- ordered ZrSe1.25S0.75 (P1): rev-vdW-DF2 (remark: doubtful: it includes the strain energy of another functional's geometry) ΔE_mix vs. P21/c ZrS2 and P21/c ZrSe2 15.41 meV per atom